OFR2 predicts that Cd3PtAu2 [P4/mmm] has an electronic density of states near the Fermi level (within about 0.2 eV) of 0.313 states/eV per atom.

PET-OMat-S (machine-learned potential) predicts that Mo8Ir [I4/mmm] has a shear modulus (VRH average) of 86.59 GPa, a polycrystalline Young's modulus (Hill) of 232.8 GPa, a single-crystal elastic constant C11 of 371.0 GPa, a single-crystal elastic constant C12 of 182.8 GPa, a single-crystal elastic constant C13 of 192.7 GPa and a single-crystal elastic constant C33 of 366.7 GPa.